Calculated properties

## monoclinic Zr2TiSe4S2 (C2/m, No. 12)
r2SCAN+D3(BJ) results
formation energy: -1.6 eV per atom

## rhombohedral In5Al2AsSb6 (R3m, No. 160)
SOGGA results
remark: doubtful: it includes the strain energy of another functional's geometry
formation energy: 0.0 eV per atom